When orthorhombic WRuO₄ (Cmmm) is calculated with PET-MAD-S 1.6 (machine-learned potential), the bulk modulus is 234 GPa.
When a nanosheet of P-copper tungsten sulfide (layer number N = 1) is calculated with PBE+D3(BJ), the cleavage energy is 0.38 J/m2.
When monoclinic VNbO₄(010) surface (P2₁/c) (4.7 Å thick) is calculated with PBE, the largest spin moment on one atom is 1.683 μB.
When a nanosheet of hexagonal VPBr (P6₃mc) (N = 3 layers) is calculated with PBE+D3(BJ), the cleavage energy is 0.71 J/m2.
We ran B3LYP on monoclinic AlTaN₂O (Cc) and found that its theoretical smallest direct gap is 4.702 eV.
When L10 NiPd(110) surface (P4/mmm) (5.8 Å thick) is calculated with EAM (force field), the surface energy is 1.64 J/m2.
When rhombohedral In₅P₃AsSb(112̄0) surface (R3m) (4.3 Å thick) is calculated with PBE, the surface energy is 0.36 J/m2.
We ran vdW-DF on Mg4ZnCdO6 (Pm) and found that its volume is 10.8 Å³/atom.
When monoclinic TaSbO₅ (Pm) is calculated with PET-MAD-S 1.6 (machine-learned potential), the volume is 13.7 Å³/atom.
When Ta (Im-3m) is calculated with revPBE, the density of states within about 0.4 eV of the Fermi level is 1.281 states/eV per atom.
We ran PBE on tetragonal B₂Te₅(100) surface (I4/m) (16.0 Å thick) and found that its mean distance to the nearest neighbour is 2.365 Å, its distance between the film's outermost nuclei is 14.45 Å and its shortest distance between two atoms is 2.250 Å.
We ran MACE-MPA-0+D3(BJ) (machine-learned potential) on monoclinic GeSiO₄ (Pc) and found that its formation energy is -2.40 eV/atom.
We ran PBE+D3(BJ) on MoReS4 (Pmma) and found that its formation energy is -0.73 eV/atom.
When hcp zinc(0001) surface (9.8 Å thick) is calculated with PET-OMat-S (machine-learned potential), the surface energy is 0.39 J/m2. As measured, it has a surface energy of 0.575 J/m² (hcp, single crystal, (0001) face, cleavage).
When a sheet of Pt2SSe3 (P2/m) (1 layer) is calculated with PBE+D3(BJ), the ionization potential is 4.76 eV.
When a neutral Ag monovacancy (VAg) in cubic RbAgF₃ (Pm3̄m) (simulation box of 35 atoms) is calculated with r2SCAN, the mean outward shift of the defect site's first shell of neighbours is 0.206 Å and the largest shift of a host atom is 0.228 Å.
When Se replacing Br (SeBr) in rhombohedral potassium bromide (KBr) (R3̄m) (-2.4% (111) epitaxial strain, dopant fraction 1/16) is calculated with PBE, the lattice constant a is 4.611 Å, the lattice constant c is 11.93 Å, the mean distance from the doped site to its 6 nearest neighbours is 3.352 Å and the change in volume per atom is 0.561 %.
When tetragonal MnAuZn₂(110) surface (P4/mmm) (5.9 Å thick) is calculated with PBEsol, the work function is 4.59 eV.
We ran r2SCAN on a neutral Li monovacancy (VLi) in orthorhombic Li₂NiO₂ (simulation box of 45 atoms) and found that its mean outward shift of the defect site's first shell of neighbours is 0.112 Å and its largest shift of a host atom is 0.158 Å.
We ran EAM (force field) on rhombohedral CuAl(112̄0) surface (R3̄m) (5.5 Å thick) and found that its surface energy is 1.43 J/m2.
When lonsdaleite-type tin(0001) surface (11.3 Å film with H-terminated surfaces) is calculated with vdW-DF-C09 (remark: doubtful), the density of states within about 0.2 eV of the Fermi level is 0.025 states/eV per atom.
We ran PBEsol on trigonal LiSbTe₂ (P3̄m1) (remark: without LO-TO splitting) and found that its highest zone-center phonon is 252 cm-1.
When a neutral N vacancy (next to 1 Al, 2 Ga and 1 In) in In4Ga3AlN8 (P-4) (32-atom cell) is calculated with PBEsol, the mean outward shift of the defect site's first shell of neighbours is 0.022 Å and the largest shift of a host atom is 0.314 Å.
We ran GFN1-xTB (tight binding) on monoclinic SiGeC₂ (Cm) and found that its theoretical band gap is 3.02 eV.